DFT results

## Co$_3$FeS$_8$ (R$\bar{3}$)
PBE+U results
DOS within ~0.4 eV of E$_F$: 0.307 states/eV per atom
spin polarization around the Fermi energy: 96.72 %
largest single-site spin moment (m$_{max}$): 1.926 Bohr magnetons

## fcc Ni, non-spin-polarized
GGA-PBEsol results
remark: doubtful: the average over energy may be far from the value at the Fermi level itself, and can even change the other way
DOS within ~0.4 eV of E$_F$: 2.186 states/eV per atom

## Si$_7$C$_6$Ge (Cm), at p = 2 GPa
r²SCAN results
DOS within ~0.4 eV of E$_F$: 0.147 states/eV per atom

## VCo2NiSi2 (Pmc21), +0.8% biaxial strain in the (001) plane
DFT-LDA results
DOS within ~0.4 eV of E$_F$: 0.972 states/eV per atom
spin polarization around the Fermi energy: 13.86 %
largest single-site spin moment (m$_{max}$): 0.992 Bohr magnetons